Calculated properties

Calculations on the protonolysis reaction NiCl₂(g) + N₂H₄(g) → Ni(NH₂NH)Cl(g) + HCl(g) with CCSD(T)//ωB97X-D3(BJ) (remark: the same calculation in ωB97M-V missed its lab check on transition metals' reaction enthalpies; a large T1 diagnostic; a ground state's spin is unsure) yield a ΔH_rxn at 298 K of 42.5 kJ/mol.
With ωB97M(2)//PBE0-D3(BJ), we obtain for the gas-phase reaction TiEt(NMe2)3 → TiH(NMe2)3 + C2H4 (remark: not checked against measurements) an enthalpy of reaction at 298 K of 117.8 kJ/mol.